With rev-vdW-DF2, we obtain for rhombohedral GeScSbTe₄ [R3m] (remark: doubtful) a density of states within about 0.2 eV of the Fermi energy of 0.075 states/eV per atom.
With PBEsol, we obtain for trigonal Zn₄S₃Te [P3m1] (remark: doubtful: the gap is so narrow that the bands may be inverted) a hole eff. mass (directional harmonic avg.) of 0.255 m₀.
Calculations on a two-dimensional crystal of Hf₃S₅Te with HSE06@PBE yield an ionization energy of 6.3 eV.
Calculations on orthorhombic Ga₂PAs [Pmc2₁] with PBE yield a cell parameter a of 3.966 Å, a lattice parameter b of 6.864 Å, a c-axis length of 6.530 Å, a density of 4.583 g/cm^3, a mean nearest-neighbour (NN) spacing of 2.409 Å and a shortest Ga–neighbor distance in the first coordination shell of 2.385 Å.
With PBE, we obtain for LiCuCl2 [P4/mmm] a wavenumber of the lowest-lying optical phonon at the Brillouin zone centre (negative if imaginary) of 14.41 cm-1.
Calculations on InGaP2 [P3m1] (-3% biaxial strain in the (0001) plane) with r2SCAN yield an atomic volume of 22 A^3/atom.
With PET-OMat-S+D3(BJ) (machine-learned potential), we obtain for orthorhombic RbOH [Cmcm] ((001)-plane biaxial strain: +2%) a wavenumber of the lowest-lying optical phonon at the Brillouin zone centre (negative if imaginary) of -213.7 cm-1.
Calculations on W2N [R-3m] with PET-OMAD-S (machine-learned potential) yield an atomic volume of 12 A^3/atom.
Calculations on tetragonal SrTiO₃ [P4mm] with PBE yield a wavenumber of the lowest-lying optical phonon at the Brillouin zone centre (negative if imaginary) of -67.46 cm-1.
Calculations on trigonal NbWS₃Se [P3m1] ((0001)-plane biaxial strain: -2.4%) with PBE+D3(BJ) yield a cell parameter a of 3.177 Å, a c-axis length of 12.18 Å, a density of 7.047 g/cm^3, a mean nearest-neighbour (NN) spacing of 2.441 Å, a shortest S–neighbor distance in the first coordination shell of 2.401 Å and a longest S bond length in the first coordination shell of 2.441 Å.
Calculations on monoclinic BaCO₃ [C2/m] with PBEsol yield a ΔHf of -2.3 eV per atom. Measurements on BaCO3 (Pnma) find a formation enthalpy of -1218.8 kJ/mol (298 K).
With LDA, we obtain for rhombohedral Se [R3̄m] (under 1 GPa pressure) a density of states within about 0.2 eV of the Fermi energy of 0.471 states/eV per atom and a mean carrier speed at the Fermi energy of 16.58 10⁵ m/s.
Calculations on hexagonal Zr₄Al₃C₆ [P6₃/mmc] (uniaxial strain ∥ [0001]: +3%) with PBEsol yield an atomic volume of 12 A^3/atom.
With PET-OMat-S (machine-learned potential), we obtain for hexagonal Ti₅Sn₃ [P6₃/mcm] (+2.4% biaxial (0001) strain at constant perpendicular cell length) a strain-induced change in total energy of 18.00 meV atom⁻¹ and a direction-averaged in-plane stress σip (positive for tension) of 5.894 GPa.
With SevenNet-l3i5 (machine-learned potential), we obtain for HfZr2SiO8 [Pmmm] a ΔHf of -3.0 eV per atom.
Calculations on corundum-type In₂O₃ with r2SCAN yield a theoretical band gap Eg of 1.8 eV. As measured, it has an optical gap of 3.7 eV (corundum (α)).
With SevenNet-l3i5 (machine-learned potential), we obtain for CuPt-ordered GaAlAs₂ [R3m] an atomic volume of 24 A^3/atom.
With rev-vdW-DF2, we obtain for tetragonal Sn₂OS [P4̄m2] an atomic volume of 22 A^3/atom.
With PBEsol, we obtain for hexagonal ScIn₂AlO₆ [P6̄m2] (in the ScGa₂AlO₆ lattice) (remark: doubtful) a hole eff. mass (directional harmonic avg.) of 2.312 m₀.
With r2SCAN, we obtain for hexagonal Cd₂SSe [P6̄m2] ((0001)-plane biaxial strain: +1.2%) an atomic volume of 22 A^3/atom.
Calculations on AlBSb2 [P-6m2] with PBE+D3 yield an atomic volume of 32 A^3/atom.
With PBE+U, we obtain for orthorhombic EuMn₆Ge₅Si [Cmcm] a magnetic moment of 0.4 μ_B/atom.
Calculations on monoclinic MgZn₄O₅ [Cm] with MACE-MPA-0 (machine-learned potential) yield a ΔHf of -1.8 eV per atom.
With HSE06@PBE, we obtain for CsRbSnFI5 [Imm2] a theoretical smallest valence-to-conduction band gap at the same k-point of 1.438 eV.